formula  symmetry  system  method  remark  result
MoCl<sub>5</sub>⁻ + OH channel of dissociative attachment to MoCl<sub>5</sub>(OH) in the gas phase  -  -  ωB97M-V//ωB97X-D3(BJ)  not checked against measurements; far from the other functionals  thermochemical threshold energy at 0 K -2.70 eV
the gas-phase dissociative electron attachment e⁻ + ReCl4 → ReCl3 + Cl⁻  -  -  CCSD(T)//ωB97X-D3(BJ)  not checked against measurements  thermochemical threshold energy at 0 K -0.39 eV
the reaction C2* → 2 C* on Si-terminated C54-TiSi2(111)  -  -  harmonic transition-state theory on RPBE//rev-vdW-DF2  the surface itself rearranges  log10 of the backward rate constant in s⁻¹ (300 °C, per site at unit coverages) -0.2
COOH adsorbed on Mo(110) precovered with 8.9 Cl per nm²  -  1.12 nm² cell  rev-vdW-DF2  this method missed its lab check on clean surfaces; the layer rearranges into a higher form than its reference, and a lower one may exist  formation energy (against H2O(g), CH4(g) and H2(g)) 2.06 eV; change in adsorption energy from the clean surface (positive if weaker) 1.51 eV
amorphous InGaZnO4 of low density (4.75 g/cm³)  -  In atom (bonded to 6 O; 2.82 Å from the defect) at interstitial H (charge -1; as a hydroxyl; nearest metals In at 2.7 Å, In at 2.8 Å, In at 2.8 Å, Ga at 2.8 Å and Ga at 2.9 Å)  HSE06 on r2SCAN geometries  such values missed their lab check, which had only other elements; a learned potential made the glass; it may ionize in a larger cell; metals trap two of the electrons, and in HSE06 such forms are almost never as stable as charge +1; includes a lasting rearrangement of the glass  quadrupole coupling C_Q of ¹¹⁵In 203 MHz
near-interfacial V_O in an amorphous Al<sub>2</sub>O<sub>3</sub>/In<sub>3</sub>GaZn<sub>2</sub>O<sub>8</sub> bilayer, both layers amorphous  -  0.4 Å deep in the a-Al<sub>2</sub>O<sub>3</sub> layer measured from interface 1, bonded to 3 Al  HSE06  one site in one model  net spin moment (charge state 0) 0.00 μB; shortest distance across the vacancy, Al-Al (charge state 0) 2.70 Å
monoclinic HfO2  P21/c  Al on Hf's site, net spin 2 μB at charge +1 and 1 μB at charge 0  DD-r2SCAN  the same atoms are lower as another defect  mass-weighted displacement ΔQ between the charge states (+1/0) 3.05 amu^½ Å; largest displacement of an atom between the charge states (+1/0) 0.13 Å
NEt3 adsorbed on Ru(0001), with a quarter layer of O in hcp hollows (2×2)  -  molecular adsorption, coverage 0.99 nm⁻²  rev-vdW-DF2  not checked against measurements  adsorption energy (negative if bound) -1.05 eV
zinc-blende gallium arsenide  F-43m, #216  platinum-for-gallium substitution (Pt<sub>Ga</sub>), total magnetic moment 2 μB for q = +1 and 3 μB for q = 0  DD-r2SCAN  the spin is unsure; such values missed their lab check  relaxation energy (charge +1, from the geometry of charge 0) 0.08 eV; Huang Rhys factor (charge +1, from the geometry of charge 0) 5.2; effective phonon energy (charge +1, along the +1/0 configuration coordinate) 13 meV; relaxation energy (charge 0, from the geometry of charge +1) 0.09 eV; Huang Rhys factor (charge 0, from the geometry of charge +1) 5.7; effective phonon energy (charge 0, along the +1/0 configuration coordinate) 14 meV
L12 ScGa<sub>3</sub>  -  no grain boundaries, completely diffuse surface scattering, orientation average  PBEsol + a Boltzmann size-effect model  not checked against measurements; its bulk resistivity comes from a calculation that missed its lab check  square-wire resistivity at 295 K (5 nm wide) 30.0 μΩ cm; square-wire resistivity at 295 K (10 nm wide) 20.8 μΩ cm; square-wire resistivity at 295 K (20 nm wide) 16.2 μΩ cm; square-wire resistivity at 295 K (50 nm wide) 13.5 μΩ cm
hydroxylated monoclinic ZrO<sub>2</sub> (-111) surface with a bridging OH density of 4.5 nm⁻²  -  reaction O-H* + Zr(NMe2)4 → O-Zr(NMe2)3* + HNMe2 (Zr(NMe2)4 = tetrakis(dimethylamido)zirconium), at a gas pressure of 10 Pa, in a 1.33 nm² simulation cell  transition-state theory on r2SCAN+rVV10  this method missed its lab check on sticking probabilities; a lower path may exist  log10 of the reverse rate constant in s⁻¹ (250 °C) 6.3; log10 of the reaction probability per collision (250 °C) 0.0
wurtzite gallium nitride  -  silver-for-gallium substitution (Ag<sub>Ga</sub>), most stable configuration of each charge state  HSEsol  not checked against measurements  transition level above valence band (-1/-2) 1.91 eV; pressure coefficient of the transition level's height above the valence band (-1/-2) 10 meV/GPa; pressure coefficient of the transition level's depth below the conduction band (-1/-2) 27 meV/GPa
O-deficient orthorhombic Pca2_1 HfO<sub>2</sub> with uncompensated vacancies on 1.56% of the O sites  -  zero external stress, Hf<sub>32</sub>O<sub>63</sub> periodic cell, one domain, index 1 for the long axis and 3 for the polar axis, pointing along P relative to fluorite  r2SCAN+rVV10  not checked against measurements  elastic constant C11 409 GPa; elastic constant C22 412 GPa; elastic constant C33 392 GPa; elastic constant C23 132 GPa; elastic constant C13 120 GPa; elastic constant C12 159 GPa
clean (10-10) surface of AlN  -  O atom (bonded to H and O; donating an H bond to N) of intact adsorbed H2O2, coverage = 1.08/nm2  PBEsol ΔSCF on r2SCAN+rVV10 geometries  not checked against measurements; at best metastable, as a reacted form is lower; less sure, as electrons probably drifted into a level that the hole pulls down  core-level O 1s binding-energy shift (relative to O bonded to H and O in gaseous H2O2) -3.81 eV
amorphous multicomponent oxide with In, Ga and Zn cations in a mole ratio of 3:1:1  -  Ga atom (bonded to 5 O; 3.82 Å from the defect) at an O vacancy holding two H (charge 0; as two H on metals; the missing O was bonded to 3 In; nearest metals In at 2.0 Å, In at 2.2 Å, In at 2.5 Å, Zn at 2.6 Å and In at 3.6 Å)  HSE06 on r2SCAN geometries  such values missed their lab check; a learned potential made the glass  quadrupole coupling C_Q of ⁷¹Ga 18.0 MHz
a-Si<sub>3</sub>N<sub>4</sub> surface (4.3 NH<sub>2</sub> nm⁻², 4.3 NH nm⁻²)  -  band of the rock of NH2 bonded to Si (the higher in wavenumber of 2 such; one mode per cell), slab model with a cell area of 1.2 nm²  r2SCAN+rVV10  such values missed their lab check in r2SCAN+rVV10; one small patch, and a learned potential made the glass  harmonic wavenumber 946 cm-1; harmonic wavenumber with D in place of H 730 cm-1